DFT results

## wurtzite InN (P63mc), vacancy on In's site, charge -3, no free-carrier scattering, 1e20 defects/cm³, averaged over directions
r2SCAN + T-matrix and Boltzmann transport results
remark: this method missed its lab check on dopants that give free carriers; the defect's scattering is probably a little low; a lower structure may have been missed; this charge state may not be the stable one
lattice thermal conductivity at 300 K with a boundary scattering length of 20 nm: 7.47 W/m·K
lattice thermal conductivity at 300 K with a boundary scattering length of 100 nm: 12.9 W/m·K
lattice thermal conductivity at 300 K with a boundary scattering length of 1000 nm: 20.2 W/m·K

## α-alumina, magnesium-for-aluminum substitution, -1 charge state, 1 × 10²⁰ defects per cm³, excluding scattering by free carriers, isotropic average
HSE06 (partly with r2SCAN force constants) + T-matrix and Boltzmann transport results
remark: the same calculation in r2SCAN missed its lab check on dopants that give free carriers; the defect's scattering is probably a little low
lattice thermal conductivity at 300 K with a boundary scattering length of 20 nm: 12.4 W/m·K
lattice thermal conductivity at 300 K with a boundary scattering length of 100 nm: 20.7 W/m·K
lattice thermal conductivity at 300 K with a boundary scattering length of 1000 nm: 30.5 W/m·K

## diamond cubic silicon (Fd-3m), substitutional titanium, charge-neutral
r2SCAN + T-matrix and Boltzmann transport results
remark: this method missed its lab check; rough, as it's largely extrapolated to long waves
lattice thermal conductivity κ_L (300 K, 1e21 defects/cm³): 27.6 W/m·K

## 4H-silicon carbide (P6_3mc), arsenic-for-carbon substitution, 4H polytype, C(h) site, q = +1, no phonon-carrier scattering, defect concentration 1×10²⁰ cm⁻³
HSE06 (partly with r2SCAN force constants) + T-matrix and Boltzmann transport results
remark: the same calculation in r2SCAN missed its lab check on dopants that give free carriers; the defect's scattering is probably a little low
κ_L (⊥ c, 300 K): 202 W/m·K
c-axis lattice thermal conductivity κ_L at 300 K: 179 W/m·K

## α-gallium nitride, manganese-for-gallium substitution, q = -1, S = 5/2, without phonon–carrier scattering, n_def = 1×10²⁰ cm⁻³
r2SCAN + T-matrix and Boltzmann transport results
remark: this method missed its lab check on dopants that give free carriers; the defect's scattering is probably a little low; leaves out scattering by the defect's spin or reorientation
κ_L (⊥ c, 300 K): 170 W/m·K
c-axis lattice thermal conductivity κ_L at 300 K: 171 W/m·K

## alpha-Ga2O3 (R-3c), interstitial H, charge +1, no free-carrier scattering, 1e20 defects/cm³
HSE06 (partly with r2SCAN force constants) + T-matrix and Boltzmann transport results
remark: the same calculation in r2SCAN missed its lab check on dopants that give free carriers; the defect's scattering is probably a little low
κ_L (⊥ c, 300 K): 13.4 W/m·K
c-axis lattice thermal conductivity κ_L at 300 K: 14.7 W/m·K

## zinc-blende indium phosphide (F-43m), niobium-for-indium substitution, q = +2, defect density 1×10²⁰ cm⁻³, without phonon-carrier scattering
r2SCAN + T-matrix and Boltzmann transport results
remark: this method missed its lab check on dopants that give free carriers
lattice thermal conductivity at 300 K with defect scattering from the mass difference only: 56.8 W/m·K

## periclase (magnesium oxide), nitrogen-for-oxygen substitution, neutral charge state, 1 unpaired electron, defect concentration 1 × 10²⁰ cm⁻³
HSE06 (partly with r2SCAN force constants) + T-matrix and Boltzmann transport results
remark: the same calculation in r2SCAN missed its lab check; leaves out scattering by the defect's spin or reorientation; the change in the bonds probably reaches beyond the atoms calculated
lattice thermal conductivity at 300 K with a boundary scattering length of 20 nm: 18.0 W/m·K
lattice thermal conductivity at 300 K with a boundary scattering length of 100 nm: 28.3 W/m·K
lattice thermal conductivity at 300 K with a boundary scattering length of 1000 nm: 37.6 W/m·K

## β-silicon nitride, selenium-for-nitrogen substitution, +1 charged defects on the threefold-axis N site (2c), 1×10^20 per cm³, phonon scattering by free carriers not included, mean over crystal directions
HSE06 (partly with r2SCAN force constants) + T-matrix and Boltzmann transport results
remark: the same calculation in r2SCAN missed its lab check on dopants that give free carriers; the defect's scattering is probably a little low; this method makes the pure crystal's conductivity far too high
lattice thermal conductivity at 300 K with a boundary scattering length of 20 nm: 18.6 W/m·K
lattice thermal conductivity at 300 K with a boundary scattering length of 100 nm: 36.1 W/m·K
lattice thermal conductivity at 300 K with a boundary scattering length of 1000 nm: 57.7 W/m·K

## monoclinic HfO2 (P21/c), P on O's site, threefold O site, charge +5, P relaxed off the site, like an interstitial beside a vacancy, no free-carrier scattering, 1e20 defects/cm³, averaged over directions
r2SCAN + T-matrix and Boltzmann transport results
remark: this method missed its lab check on dopants that give free carriers; the host's anharmonic force constants fit less well than usual
lattice thermal conductivity at 300 K with defect scattering from the mass difference only: 12.9 W/m·K

## zinc-blende GeSi (F-43m), interstitial P, ordered model, charge +1, no free-carrier scattering, 1e20 defects/cm³
r2SCAN + T-matrix and Boltzmann transport results
remark: this method missed its lab check on dopants that give free carriers; the real, disordered material conducts heat much less well; rough, as an atom is too loosely held to be harmonic
κ_L (300 K, massless defect, IFC perturbation only): 47.6 W/m·K

## ZnInGaO4 (indium gallium zinc oxide) (R3m), boron-for-indium substitution, ordered structure, neutral defect, B relaxed off-site, resembling an interstitial–vacancy pair, defect concentration 1×10²⁰ cm⁻³, directionally averaged
PBEsol (partly with r2SCAN force constants) + T-matrix and Boltzmann transport results
remark: the same calculation in r2SCAN missed its lab check; the real, disordered material conducts heat much less well
lattice thermal conductivity at 300 K with a boundary scattering length of 20 nm: 4.26 W/m·K
lattice thermal conductivity at 300 K with a boundary scattering length of 100 nm: 6.71 W/m·K
lattice thermal conductivity at 300 K with a boundary scattering length of 1000 nm: 10.9 W/m·K